Relaxed structures from a DFT study of Pd on Ge's site at the perfect screw dislocation in Ge (Fd-3m)

They can include metastable forms and reference structures, such as a clean host or a free molecule. Learned potentials proposed many of the starting structures, and made any amorphous part.

The defect in the dipole's cell (Ge575Pd), relaxed in r2SCAN:
576
Lattice="21.2816 -19.7002 2.0054 20.7081 19.7002 -2.014 0 0 16.0607" pbc="T T T"
Ge 30.175 10.249 -1
Ge 27.844 9.468 -0.773
Ge 13.867 6.908 -0.666
Ge 13.871 9.368 -0.735
Ge 25.53 6.186 -0.565
Ge 16.189 10.208 -0.587
Ge 23.177 10.284 -0.567
Ge 16.184 12.669 -0.551
Ge 25.487 13.588 -0.604
Ge 18.557 6.139 -0.493
Ge 20.872 6.982 -0.482
Ge 20.859 9.442 -0.525
Ge 23.166 12.746 -0.512
Ge 18.499 13.509 -0.47
Ge 18.591 3.681 -0.348
Ge 18.471 15.968 -0.33
Ge 20.777 16.822 -0.306
Ge 14.192 -0.473 0.047
Ge 16.451 0.38 -0.037
Ge 40.791 0.404 0.012
Ge 20.702 19.278 -0.046
Ge 33.713 0.356 0.063
Ge 5.833 0.471 0.089
Ge 25.758 -3.665 0.397
Ge 14.116 -2.937 0.373
Ge 30.292 0.447 0.42
Ge 5.713 2.921 0.376
Ge 36.077 3.638 0.422
Ge 28.083 -2.826 0.541
Ge 33.748 2.81 0.593
Ge 8.046 3.672 0.628
Ge 11.827 -6.295 0.75
Ge 11.837 -3.874 0.67
Ge 8.046 6.154 0.728
Ge 30.468 -6.948 0.853
Ge 31.358 6.969 0.884
Ge 10.36 9.429 0.997
Ge 31.358 9.431 0.958
Ge 9.473 -6.988 1.087
Ge 10.361 6.959 1.082
Ge 32.769 -6.099 1.18
Ge 32.743 -3.582 1.242
Ge 29.015 6.238 1.196
Ge 12.691 10.219 1.213
Ge 29.013 3.801 1.267
Ge 26.679 10.285 1.283
Ge 26.675 12.755 1.349
Ge 7.061 -2.775 1.442
Ge 12.755 2.799 1.401
Ge 15.053 6.107 1.389
Ge 17.363 9.402 1.437
Ge 24.352 9.468 1.422
Ge 15.009 13.492 1.441
Ge 15.073 3.645 1.544
Ge 22.046 6.167 1.533
Ge 17.373 6.943 1.487
Ge 24.363 7.008 1.452
Ge 19.68 10.244 1.482
Ge 19.668 12.702 1.53
Ge 21.981 13.546 1.521
Ge 4.747 -3.643 1.567
Ge 35.092 -2.917 1.593
Ge 26.723 2.908 1.579
Ge 10.754 -0.567 1.676
Ge 19.767 2.857 1.695
Ge 22.074 3.706 1.669
Ge 21.946 16.003 1.669
Ge 26.708 0.446 1.891
Ge 17.546 -0.451 2.031
Ge 35.001 -0.467 1.96
Ge 24.429 -0.402 1.972
Ge 2.28 0.437 1.994
Ge 12.972 0.37 1.963
Ge 19.85 0.403 1.974
Ge 37.318 0.389 2.019
Ge 6.97 -0.341 2.12
Ge 20.032 -16.84 2.284
Ge 22.34 -15.986 2.303
Ge 22.244 -3.696 2.295
Ge 17.598 -2.909 2.274
Ge 24.554 -2.846 2.337
Ge 22.319 -13.526 2.436
Ge 19.959 -6.998 2.436
Ge 22.276 -6.154 2.443
Ge 15.289 -3.753 2.382
Ge 37.26 2.836 2.376
Ge 4.541 3.739 2.39
Ge 17.659 -12.762 2.485
Ge 24.635 -12.685 2.51
Ge 17.649 -10.299 2.531
Ge 24.635 -10.224 2.542
Ge 19.969 -9.459 2.484
Ge 15.302 -6.211 2.524
Ge 15.334 -13.593 2.582
Ge 26.961 -6.919 2.613
Ge 10.624 -2.892 2.616
Ge 12.986 -9.496 2.74
Ge 26.953 -9.378 2.68
Ge 12.989 -7.045 2.744
Ge 29.322 -3.646 2.678
Ge 32.548 3.675 2.704
Ge 29.299 -6.12 2.804
Ge 9.199 3.007 2.762
Ge 32.547 6.137 2.826
Ge 9.1 0.597 3.05
Ge 30.126 0.611 3.025
Ge 30.176 10.266 3.022
Ge 33.971 -7.017 3.199
Ge 8.299 -6.13 3.166
Ge 30.198 3.023 3.235
Ge 11.549 6.117 3.161
Ge 8.313 -3.655 3.286
Ge 31.634 -2.864 3.331
Ge 11.553 3.645 3.309
Ge 13.872 6.938 3.348
Ge 27.854 7.002 3.27
Ge 13.863 9.406 3.276
Ge 27.849 9.467 3.264
Ge 16.189 10.218 3.426
Ge 23.173 10.276 3.445
Ge 25.482 13.575 3.398
Ge 18.549 6.131 3.52
Ge 25.53 6.194 3.455
Ge 20.866 6.976 3.529
Ge 20.855 9.436 3.488
Ge 16.178 12.677 3.462
Ge 23.163 12.737 3.5
Ge 18.494 13.517 3.545
Ge 36.275 -3.75 3.592
Ge 3.541 -2.839 3.637
Ge 16.266 2.82 3.613
Ge 25.551 3.735 3.582
Ge 38.584 -2.907 3.701
Ge 23.245 2.89 3.698
Ge 18.58 3.671 3.663
Ge 18.466 15.977 3.689
Ge 20.772 16.826 3.714
Ge 27.983 -0.339 3.889
Ge 38.537 -0.451 3.967
Ge 3.371 -0.395 3.992
Ge 21.024 -0.42 4.005
Ge 16.312 0.373 3.984
Ge 23.314 0.435 3.966
Ge 40.836 0.403 4.008
Ge 20.691 19.279 4.006
Ge 13.992 -0.488 4.097
Ge 33.98 0.383 4.077
Ge 5.631 0.457 4.07
Ge 23.517 -16.809 4.282
Ge 18.866 -16.022 4.331
Ge 18.768 -3.728 4.298
Ge 21.076 -2.875 4.27
Ge 18.794 -6.186 4.438
Ge 25.75 -3.641 4.412
Ge 14.113 -2.937 4.387
Ge 31.772 -0.568 4.357
Ge 5.709 2.92 4.393
Ge 36.07 3.652 4.449
Ge 18.836 -13.562 4.47
Ge 25.806 -13.504 4.52
Ge 21.152 -12.718 4.455
Ge 21.143 -10.258 4.495
Ge 23.462 -9.416 4.534
Ge 16.479 -7.024 4.519
Ge 23.456 -6.954 4.478
Ge 28.067 -2.781 4.528
Ge 14.17 -12.776 4.64
Ge 16.483 -9.484 4.556
Ge 25.776 -6.109 4.573
Ge 11.78 -3.687 4.646
Ge 33.751 2.813 4.604
Ge 28.128 -12.688 4.692
Ge 14.167 -10.321 4.7
Ge 28.13 -10.23 4.703
Ge 7.989 3.858 4.684
Ge 11.781 -6.166 4.752
Ge 8 6.277 4.76
Ge 30.468 -6.986 4.879
Ge 31.355 6.965 4.899
Ge 30.459 -9.447 4.956
Ge 10.364 9.425 5.016
Ge 31.357 9.428 4.97
Ge 9.466 -6.967 5.114
Ge 10.355 6.965 5.092
Ge 32.822 -6.292 5.208
Ge 29.037 6.168 5.247
Ge 32.834 -3.871 5.274
Ge 29.033 3.698 5.348
Ge 12.696 10.202 5.264
Ge 26.663 10.306 5.295
Ge 7.071 -2.817 5.425
Ge 12.765 2.762 5.448
Ge 15.049 6.098 5.402
Ge 24.347 9.469 5.438
Ge 26.659 12.765 5.366
Ge 22.038 6.169 5.546
Ge 17.372 6.939 5.503
Ge 24.353 7.009 5.468
Ge 17.361 9.402 5.451
Ge 19.682 10.243 5.497
Ge 19.669 12.705 5.543
Ge 15.014 13.484 5.468
Ge 21.987 13.549 5.535
Ge 4.751 -3.663 5.569
Ge 35.11 -2.936 5.607
Ge 26.71 2.92 5.602
Ge 15.081 3.629 5.564
Ge 9.066 0.55 5.693
Ge 19.758 2.859 5.705
Ge 22.065 3.711 5.68
Ge 21.953 16.01 5.683
Ge 26.816 0.469 5.891
Ge 17.544 -0.454 5.993
Ge 35.187 -0.477 5.979
Ge 6.849 -0.389 5.985
Ge 24.504 -0.39 5.996
Ge 19.83 0.404 5.956
Ge 37.443 0.377 6.038
Ge 12.856 0.327 6.126
Ge 2.283 0.434 6.066
Ge 20.045 -16.843 6.298
Ge 22.351 -15.994 6.315
Ge 22.249 -3.689 6.315
Ge 17.59 -2.909 6.279
Ge 15.285 -3.757 6.4
Ge 24.56 -2.837 6.361
Ge 37.277 2.822 6.38
Ge 4.538 3.737 6.404
Ge 22.327 -13.535 6.451
Ge 17.661 -12.751 6.504
Ge 24.641 -12.693 6.526
Ge 17.653 -10.292 6.55
Ge 19.971 -9.452 6.503
Ge 19.962 -6.993 6.457
Ge 15.303 -6.215 6.531
Ge 22.278 -6.149 6.462
Ge 15.343 -13.588 6.609
Ge 24.632 -10.235 6.556
Ge 26.949 -6.955 6.62
Ge 9.2 2.875 6.631
Ge 12.98 -9.49 6.727
Ge 26.958 -9.42 6.687
Ge 12.98 -7.031 6.709
Ge 29.267 -3.67 6.659
Ge 32.507 3.644 6.729
Ge 29.273 -6.139 6.809
Ge 10.627 -3.02 6.78
Ge 32.525 6.118 6.841
Ge 31.72 -0.625 6.963
Ge 30.173 10.257 7.035
Ge 10.726 -0.61 7.063
Ge 8.278 -6.127 7.192
Ge 31.62 -3.039 7.198
Ge 11.529 6.109 7.172
Ge 33.982 -7.048 7.275
Ge 8.275 -3.657 7.336
Ge 11.512 3.636 7.295
Ge 27.833 7.037 7.255
Ge 13.87 9.367 7.298
Ge 27.838 9.485 7.261
Ge 30.19 2.886 7.359
Ge 13.867 6.907 7.366
Ge 16.188 10.208 7.445
Ge 25.489 13.584 7.426
Ge 18.558 6.139 7.538
Ge 25.523 6.196 7.467
Ge 20.874 6.981 7.549
Ge 20.859 9.441 7.506
Ge 23.178 10.283 7.464
Ge 16.182 12.67 7.483
Ge 23.166 12.745 7.519
Ge 36.278 -3.759 7.609
Ge 3.56 -2.843 7.645
Ge 16.286 2.829 7.639
Ge 25.535 3.74 7.604
Ge 18.496 13.51 7.563
Ge 38.58 -2.91 7.727
Ge 23.229 2.893 7.708
Ge 18.594 3.681 7.684
Ge 18.466 15.97 7.706
Ge 20.772 16.822 7.729
Ge 33.839 0.313 7.92
Ge 23.274 0.436 7.947
Ge 38.526 -0.458 8.034
Ge 3.506 -0.395 8.023
Ge 20.978 -0.421 8.003
Ge 27.835 -0.396 8.012
Ge 16.457 0.383 7.993
Ge 20.688 19.275 8.005
Ge 14.197 -0.471 8.078
Ge 40.805 0.403 8.051
Ge 5.828 0.469 8.124
Ge 23.512 -16.808 8.31
Ge 18.872 -16.02 8.342
Ge 18.757 -3.725 8.31
Ge 21.062 -2.875 8.282
Ge 30.043 0.562 8.272
Ge 25.746 -3.668 8.427
Ge 14.118 -2.935 8.403
Ge 5.71 2.918 8.409
Ge 36.067 3.623 8.445
Ge 18.841 -13.563 8.482
Ge 25.808 -13.505 8.546
Ge 21.154 -12.721 8.467
Ge 21.143 -10.263 8.508
Ge 23.46 -9.422 8.547
Ge 16.467 -7.028 8.536
Ge 23.45 -6.964 8.493
Ge 18.782 -6.185 8.452
Ge 16.474 -9.487 8.573
Ge 25.769 -6.13 8.584
Ge 28.063 -2.826 8.566
Ge 33.753 2.754 8.574
Ge 14.149 -12.771 8.655
Ge 14.147 -10.303 8.713
Ge 28.124 -10.217 8.749
Ge 11.838 -3.872 8.7
Ge 8.044 3.669 8.661
Ge 28.121 -12.67 8.759
Ge 11.828 -6.292 8.781
Ge 8.044 6.149 8.76
Ge 30.46 -6.982 8.887
Ge 31.352 6.97 8.918
Ge 30.46 -9.446 8.97
Ge 10.358 9.42 9.032
Ge 31.36 9.432 8.989
Ge 9.474 -6.983 9.12
Ge 10.359 6.952 9.116
Ge 32.783 -6.201 9.228
Ge 28.999 6.274 9.244
Ge 32.785 -3.74 9.298
Ge 28.991 3.854 9.318
Ge 12.693 10.197 9.261
Ge 26.679 10.287 9.322
Ge 12.756 2.8 9.432
Ge 15.053 6.109 9.423
Ge 26.675 12.757 9.383
Ge 7.061 -2.776 9.474
Ge 17.374 6.943 9.519
Ge 24.362 7.01 9.489
Ge 17.363 9.403 9.469
Ge 24.352 9.47 9.455
Ge 19.681 10.243 9.514
Ge 15.004 13.488 9.478
Ge 4.747 -3.646 9.598
Ge 35.096 -2.938 9.614
Ge 26.71 2.918 9.608
Ge 15.075 3.647 9.577
Ge 22.046 6.167 9.567
Ge 19.667 12.702 9.562
Ge 21.981 13.544 9.552
Ge 10.756 -0.565 9.706
Ge 19.768 2.858 9.73
Ge 22.075 3.707 9.707
Ge 21.945 16.002 9.701
Ge 26.623 0.456 9.928
Ge 34.962 -0.493 9.953
Ge 24.37 -0.398 10.011
Ge 2.269 0.434 10.038
Ge 12.975 0.372 9.993
Ge 19.852 0.404 10.013
Ge 37.281 0.367 10.04
Ge 17.549 -0.451 10.066
Ge 6.97 -0.342 10.152
Ge 20.035 -16.842 10.318
Ge 22.341 -15.988 10.335
Ge 22.235 -3.7 10.324
Ge 17.599 -2.909 10.306
Ge 15.29 -3.753 10.413
Ge 24.537 -2.844 10.362
Ge 37.246 2.818 10.401
Ge 4.538 3.737 10.423
Ge 22.318 -13.53 10.468
Ge 17.655 -12.766 10.514
Ge 24.632 -12.69 10.541
Ge 19.966 -9.461 10.515
Ge 19.955 -7.001 10.468
Ge 22.269 -6.157 10.474
Ge 15.334 -13.608 10.609
Ge 17.648 -10.304 10.562
Ge 24.63 -10.231 10.572
Ge 26.948 -6.936 10.639
Ge 15.303 -6.21 10.555
Ge 10.626 -2.891 10.647
Ge 26.945 -9.39 10.709
Ge 29.3 -3.678 10.689
Ge 32.546 3.633 10.706
Ge 12.986 -9.495 10.772
Ge 12.99 -7.044 10.775
Ge 29.281 -6.142 10.826
Ge 9.2 3.007 10.794
Ge 32.546 6.103 10.843
Ge 30.109 0.561 10.871
Ge 9.101 0.597 11.08
Ge 30.177 10.264 11.054
Ge 8.299 -6.129 11.198
Ge 30.2 2.967 11.224
Ge 11.55 6.116 11.195
Ge 33.974 -7.047 11.256
Ge 8.315 -3.654 11.318
Ge 31.621 -2.946 11.283
Ge 11.553 3.644 11.342
Ge 27.856 7.006 11.322
Ge 13.864 9.403 11.32
Ge 27.85 9.47 11.308
Ge 13.873 6.935 11.388
Ge 25.483 13.575 11.431
Ge 25.532 6.194 11.493
Ge 20.855 9.435 11.519
Ge 16.19 10.217 11.46
Ge 23.174 10.276 11.478
Ge 16.178 12.676 11.495
Ge 23.164 12.736 11.531
Ge 36.263 -3.752 11.625
Ge 16.267 2.82 11.645
Ge 25.557 3.735 11.621
Ge 18.55 6.131 11.552
Ge 20.866 6.975 11.562
Ge 18.493 13.517 11.577
Ge 38.57 -2.909 11.738
Ge 3.542 -2.841 11.669
Ge 23.25 2.89 11.737
Ge 18.581 3.671 11.696
Ge 18.461 15.978 11.721
Ge 20.769 16.825 11.746
Ge 27.981 -0.332 11.858
Ge 38.464 -0.456 12.021
Ge 3.374 -0.397 12.025
Ge 16.314 0.373 12.018
Ge 23.314 0.436 12.025
Ge 20.682 19.279 12.033
Ge 13.994 -0.488 12.129
Ge 21.024 -0.42 12.054
Ge 33.846 0.318 12.07
Ge 40.786 0.397 12.057
Ge 5.632 0.458 12.103
Ge 23.514 -16.811 12.317
Ge 18.769 -3.73 12.331
Ge 21.076 -2.876 12.304
Ge 31.634 -0.696 12.267
Ge 18.852 -16.031 12.36
Ge 25.745 -3.64 12.429
Ge 14.114 -2.937 12.418
Ge 5.71 2.921 12.425
Ge 18.83 -13.57 12.499
Ge 21.147 -12.723 12.486
Ge 21.14 -10.261 12.525
Ge 16.477 -7.029 12.55
Ge 23.454 -6.955 12.508
Ge 18.792 -6.188 12.469
Ge 28.055 -2.767 12.527
Ge 36.045 3.629 12.47
Ge 25.804 -13.506 12.552
Ge 16.48 -9.489 12.586
Ge 23.46 -9.418 12.564
Ge 25.774 -6.107 12.598
Ge 33.728 2.769 12.621
Ge 14.163 -12.788 12.664
Ge 28.126 -12.69 12.724
Ge 14.165 -10.332 12.729
Ge 28.126 -10.232 12.734
Ge 11.781 -3.686 12.677
Ge 7.99 3.859 12.716
Ge 11.782 -6.166 12.782
Ge 8.001 6.28 12.791
Ge 30.459 -6.987 12.907
Ge 31.363 6.946 12.92
Ge 30.454 -9.448 12.988
Ge 10.364 9.432 13.048
Ge 31.359 9.415 12.996
Ge 9.467 -6.968 13.145
Ge 10.356 6.97 13.125
Ge 32.804 -6.289 13.25
Ge 32.797 -3.86 13.286
Ge 29.058 6.122 13.276
Ge 12.691 10.218 13.303
Ge 26.663 10.307 13.333
Ge 29.075 3.631 13.37
Ge 15.051 6.094 13.435
Ge 26.659 12.765 13.401
Ge 7.072 -2.817 13.455
Ge 12.764 2.761 13.479
Ge 17.372 6.938 13.534
Ge 24.354 7.008 13.503
Ge 17.363 9.4 13.482
Ge 24.347 9.468 13.471
Ge 19.683 10.243 13.527
Ge 15.012 13.49 13.5
Ge 4.754 -3.664 13.601
Ge 35.078 -2.948 13.638
Ge 26.735 2.906 13.633
Ge 15.081 3.625 13.596
Ge 22.039 6.169 13.579
Ge 19.671 12.704 13.572
Ge 21.988 13.549 13.564
Ge 9.069 0.55 13.722
Ge 19.761 2.858 13.739
Ge 22.068 3.711 13.715
Ge 21.956 16.01 13.71
Ge 26.902 0.459 13.929
Ge 17.544 -0.456 14.03
Ge 34.999 -0.499 14.049
Ge 6.853 -0.389 14.015
Ge 24.562 -0.388 14.039
Ge 19.83 0.403 13.998
Ge 2.278 0.435 14.095
Ge 37.315 0.36 14.103
Ge 12.854 0.326 14.157
Ge 20.032 -16.847 14.329
Ge 22.343 -15.997 14.347
Ge 22.257 -3.687 14.345
Ge 17.591 -2.91 14.312
Ge 15.285 -3.759 14.431
Ge 24.573 -2.837 14.39
Ge 37.248 2.815 14.412
Ge 4.538 3.742 14.434
Ge 22.324 -13.534 14.481
Ge 17.651 -12.761 14.531
Ge 19.968 -9.455 14.533
Ge 19.962 -6.994 14.487
Ge 22.28 -6.148 14.492
Ge 15.332 -13.605 14.634
Ge 24.642 -12.688 14.556
Ge 17.649 -10.299 14.579
Ge 24.637 -10.225 14.586
Ge 26.962 -6.929 14.647
Ge 15.302 -6.217 14.561
Ge 26.966 -9.404 14.716
Ge 12.98 -7.035 14.739
Ge 29.269 -3.607 14.656
Ge 9.201 2.874 14.661
Ge 12.98 -9.496 14.754
Ge 29.294 -6.099 14.837
Ge 10.627 -3.021 14.81
Pd 31.797 -0.405 14.806
Ge 32.534 3.645 14.756
Ge 32.534 6.118 14.87
Ge 31.596 -2.812 15.133
Ge 10.725 -0.611 15.093
Ge 8.278 -6.127 15.223
Ge 11.53 6.11 15.202
Ge 33.971 -7.02 15.314
Ge 11.512 3.636 15.325
Ge 27.846 7.012 15.275
Ge 8.275 -3.657 15.366
Ge 30.262 2.788 15.379
Ge 36.263 -3.753 15.64
Ge 25.551 3.728 15.631
Ge 3.562 -2.842 15.673
Ge 16.285 2.826 15.669
Ge 23.241 2.889 15.738
Ge 38.57 -2.912 15.758
Ge 3.513 -0.393 16.045
Ge 20.999 -0.421 16.036
Ge 23.308 0.432 15.979
Ge 38.501 -0.458 16.052
Ge 28.001 -0.394 16.056
Ge 23.511 -16.806 16.339
Ge 18.762 -3.723 16.341
Ge 21.07 -2.875 16.313
Ge 18.854 -16.032 16.371
Ge 18.831 -13.57 16.511
Ge 21.148 -12.725 16.496
Ge 21.142 -10.264 16.538
Ge 23.456 -6.961 16.523
Ge 18.785 -6.183 16.483
Ge 25.811 -13.498 16.576
Ge 16.475 -9.486 16.602
Ge 23.461 -9.421 16.578
Ge 16.469 -7.027 16.566
Ge 25.779 -6.126 16.615
Ge 14.153 -12.77 16.681
Ge 14.149 -10.302 16.742
Ge 28.125 -12.659 16.788
Ge 28.13 -10.201 16.778
Ge 30.467 -9.423 17
